{"formula": "NaTlGeF6", "sg": "P312", "xc": "r2SCAN", "electrons per atom (filled shells, Ge 4p)": 0.7, "band centre from the valence band top (filled shells, Ge 4p) [eV]": -4.81, "electrons per atom (filled shells, F 2p)": 5.6, "band centre from the valence band top (filled shells, F 2p) [eV]": -2.79}
{"formula": "CaMnO2Br", "sg": "C2/m", "xc": "r²SCAN+U", "nearest neighbours (Mn–O) [Å]": 1.88, "nearest neighbours (Ca–O) [Å]": 2.30, "nearest neighbours (Ca–Br) [Å]": 2.97}